Computed values

DFT-PBEsol predicts that NaNiO2 (space group Cmcm) (spins ferromagnetic) (remark: doubtful: the average over energy may be far from the value at the Fermi level itself, and can even change the other way) has a DOS near EF (about ±0.4 eV) of 0.353 states/eV per atom.
DFT-PBE predicts that Ti6TaVC4 (space group Cm) (at 6 GPa) has a DOS near EF (about ±0.4 eV) of 0.632 states/eV per atom.
r2SCAN+D3(BJ) predicts that Al3As2Sb (space group P2/m) has a DOS near EF (about ±0.4 eV) of 0.349 states/eV per atom.
DFT (LDA) gives NiCo2TiAl2 (space group P-4m2) a DOS near EF (about ±0.4 eV) of 0.946 states/eV per atom.